Computed values

hexagonal BaGaO3 (space group No. 194), non-spin-polarized by r2SCAN meta-GGA → formation energy -2.12 eV/atom